First-principles data

formula, space group, theory, remark, result
Pd₁₂PtAg₃, P4/mmm, r2SCAN, -, saturation magnetization 0.18 T; P(E_F) -37 %
Hf₃Pt₂CuZn₃, P6̄2m, r2SCAN, -, "CIE L* 80; a* coordinate in CIELAB color space 0.00; b* value 2; CIE 1976 a,b chroma 2"
LaVSn, P4/nmm, r2SCAN, -, largest sphere-integrated spin magnetic moment 2.80 μB
Cu₄Au, C2/m, r2SCAN, -, "ε_1 at 633 nm -10; optical dielectric constant (imaginary part, 633 nm) 8.9"
C₂₆H₂₂N₄O₆, P1̄, r²SCAN+rVV10, -, mean C Bader volume 9.9 Å3; mean H Bader volume 4.9 Å3; mean O Bader volume 15.6 Å3; mean N Bader volume 14.0 Å3
Rh3Pt5, I-4m2, r2SCAN, -, formation energy per atom -0.02 eV per atom
Nb₅VRu₆, Immm, r2SCAN, -, Nb 4d orbital occupancy per atom 4.1; E_F-referenced center of mass of the occupied Nb 4d partial DOS -2.77 eV; V 3d orbital occupancy per atom 3.7; E_F-referenced center of mass of the occupied V 3d partial DOS -2.69 eV; Ru 4d orbital occupancy per atom 7.3; E_F-referenced center of mass of the occupied Ru 4d partial DOS -2.87 eV
CsTlAgCl₃, P2₁/m, r²SCAN+rVV10, -, shortest Ag–Cl bond length 2.50 Å; shortest Tl–Cl bond length 2.97 Å; shortest Cs–Cl bond length 3.41 Å
SrCuGaSi₂, I4̄m2, r2SCAN, -, ε_2 at 3 eV excluding the intraband (Drude) term 19; ε_2 at 5 eV excluding the intraband (Drude) term 8.6
Y₂Cu₃AlGe₄, P4̄m2, r2SCAN, -, formation energy per atom -0.49 eV per atom
Sc₄RhPd₃, P4/mmm, r2SCAN, -, Sc 3d orbital occupancy per atom 1.7; E_F-referenced center of mass of the occupied Sc 3d partial DOS -2.56 eV; Rh 4d orbital occupancy per atom 8.4; E_F-referenced center of mass of the occupied Rh 4d partial DOS -2.97 eV; Pd 4d orbital occupancy per atom 9.3; E_F-referenced center of mass of the occupied Pd 4d partial DOS -3.72 eV
SmBr₃, Cmcm, r²SCAN+rVV10 shifted to the HSE06 gap, -, "refractive index at 589 nm for light polarized along a 2.18; n (E ∥ b, λ = 589 nm) 2.06; refractive index for 589 nm light polarised parallel to the c-axis 2.14"
VMnGa2, P4/mmm, r2SCAN, -, Ga 4p orbital occupancy per atom 2.5; E_F-referenced center of mass of the occupied Ga 4p partial DOS -3.93 eV
CaPdF4, I4/mcm, r2SCAN, -, bulk/shear modulus ratio 2.46; longitudinal sound velocity 5.37 km/s; shear sound velocity 2.76 km/s; mean sound speed 3.09 km/s; Debye temperature T_D 387 K; lower limit of lattice thermal conductivity 1.1 W/(m K)
ScAu₂Zn₂, P2₁/m, r2SCAN, elastically unstable, 46 component of the elastic stiffness tensor in Voigt notation -12.3 GPa
Tl2Cu2SnBr6, C2/m, r²SCAN+rVV10, -, formation energy per atom -0.64 eV per atom
Sc₅Sn₃Se, P6₃/mcm, r2SCAN, -, N(E_F) including spin-orbit coupling 0.63 per eV per atom
C₁₀H₄O₂S₄, P1̄, r²SCAN + spin-orbit coupling, -, spin splitting of the valence band 0.00 meV; valence-band spin-splitting constant 0.00 eV Å; spin splitting of the conduction band 0.00 meV; spin-splitting coefficient α_CB 0.00 eV Å
HfNb3, Cmcm, r2SCAN, -, "ε_1 at 633 nm -8.6; optical dielectric constant (imaginary part, 633 nm) 14"
Sc2Rh3Si5, Ibam, r2SCAN, -, reflectance at 450 nm 45 %; reflectance at 550 nm 43 %; reflectance at 633 nm 45 %; reflectance at 650 nm 46 %
C6H4F2O, P212121, r²SCAN+rVV10, -, conduction-band density-of-states effective mass 6.7 m₀; N_C (300 K) 4.3e+20 per cm³; energy separation to the next conduction band 0.00 eV; effective hole mass 6.4 m₀; hole DOS mass m_dh 12 m₀; effective density of states at the valence band edge at 300 K 1e+21 per cm³
La₄C₇, P2₁/c, r2SCAN, -, La 5d orbital occupancy per atom 1.7; occupied La 5d band center relative to the valence band maximum -2.58 eV; La 4f orbital occupancy per atom 0.2; occupied La 4f band center relative to the valence band maximum -1.50 eV; C 2p orbital occupancy per atom 3.2; occupied C 2p band center relative to the valence band maximum -3.76 eV
Sr₃BiO₃Cl₃, Pnma, r2SCAN, -, "bandgap pressure coefficient α_P -97.6 meV/GPa; calculated V(dE_g/dV) 3.03 eV; calculated direct band gap deformation potential ∂E_g,dir/∂ln V 3.07 eV; hydrostatic bulk modulus 31.0 GPa"
AlSeCl₇, P1, r²SCAN+rVV10, -, mean Al Bader volume 4.5 Å3; mean Se Bader volume 15.0 Å3; mean Cl Bader volume 31.2 Å3